crystal	symmetry	system	functional	result	measured
Ba₂TiSnO₆	P4/mmm	ε_biax = -1.5% in the (001) plane	GGA-PBEsol	theoretical smallest direct gap 2.977 eV	-
ZrWMo2N4	P2/m	at 1.5 GPa	rSCAN	density of states within about 0.2 eV of the Fermi level 0.446 states/eV per atom	-
GaAl2Sb3	P-3m1	-	GGA-PBE	formation energy 0.05 eV/atom	-
cuprite (dicopper oxide)	-	+1.5% (001) biaxial strain, out-of-plane dimension fixed	GW (G0W0 from PBE)	theoretical smallest direct gap 1.276 eV	unstrained Cu2O (Pn-3m): band gap = 2.1 eV (298 K)